DFT results

* gas-phase reaction SiCl(CH3)3 + Si(NH2)4 → Si(CH3)3(NH2) + SiCl(NH2)3, second reactant: a molecular model of an amino group; surface modeled: silicon nitride: PW6B95-D3(BJ)//ωB97X-D3(BJ) (remark: not checked against measurements) relative enthalpy ΔH of the singlet TS in step 2 of 2 at 298 K (separated reactants as zero) 68.0 kJ mol⁻¹